Calculated properties

| Formula | Space group | System | experiment | Functional | Valence band maximum below the vacuum level [eV] |
|---|---|---|---|---|---|
| ZrO2 | P42/nmc | (101) surface, 14.7 Å film | - | r2SCAN+D3(BJ) | 7.07 |
| ScInAlN3 | P3m1 | (11-20) surface, 7.8 Å film | - | DFT-PBE | 3.84 |
| WMoS₄ | C2/m | free-standing 2D crystal, 2L | - | r2SCAN+rVV10 | 5.56 |
| (001)-oriented alpha-cristobalite silicon(IV) oxide surface | P4₃2₁2 | 12.0 Å thick film | SiO2 (amorphous): ionisation energy 9.4 eV | DFT-r2SCAN | 8.22 |